We ran DFT-r2SCAN on ThCr2Si2-type Co2RbSe2 and found that its density is 5.46 g/cm³, its energy above competing phases is 55 meV/atom and its cohesive energy is 3.65 eV/atom.

We ran RPBE on LiMgGa10O16 (space group C2221) (compare: mixture) and found that its volume in RPBE is 10.90 Å³ per atom and its formation energy in RPBE is -1.721 eV per atom.

We ran DFT-r2SCAN on Mn3N (space group P6322, #182) and found that its volume is 11.8 Å³/atom.

We ran DFT-r2SCAN on Mg2Ni9Ga8 (space group I4/m) and found that its resistivity at 300 K is 18.6 μΩ cm.